r2SCAN+rVV10 predicts that the Hacac(enol)/clean AlN(10-10) adsorption system (coverage 1.08 per nm², intact) (remark: not checked against measurements; at best metastable, as a reacted form is lower in r2SCAN+rVV10) has an E_slab+ads − E_slab − E_ads,free of -3.30 eV.